[optB88-vdW] Sc2AgGa2 in P4/mbm, (100) surface, 6.7 Å film (remark: doubtful: it includes the strain energy of another functional's geometry): E_surf = 1.6 J/m²
[HSEsol] Be2CdSe3 in Fdd2, (010) slab, thickness t = 5.8 Å: calculated VBM–CBM gap = 3.1 eV
[BLYP] Hf5Mn4Ga in P4/mmm, (110) slab, thickness t = 4.5 Å: average DOS within approximately ±0.2 eV of the Fermi level = 1.192 states/eV per atom, near-EF spin polarization = -33.09 %, highest spin magnetic moment among all atomic sites = 2.470 Bohr magnetons
[r²SCAN] Al2PN in Cm, (010) slab, thickness t = 10.4 Å: E_vac − E_VBM = 5.9 eV
[SevenNet-0 (machine-learned potential)] RuIrCo3 in Imm2, (010) slab, thickness t = 5.3 Å: E_surf = 2.6 J/m²
[HSE12] Ga3Al4As7 in Imm2, As_Al⁰ center (site 1 of 2), supercell of 28 atoms: calculated maximum gap around the Fermi energy = 0.797 eV, calculated E_LUMO − E_HOMO = 0.797 eV
[HSEsol] Mg4RhNi in P4/mmm (remark: doubtful): average DOS within approximately ±0.2 eV of the Fermi level = 0.325 states/eV per atom
[HSE06] Mg2ZnS3 in Cc, Cd_Zn center, 1 in every 6 substituted: calculated maximum gap around the Fermi energy = 3.971 eV, calculated E_LUMO − E_HOMO = 3.971 eV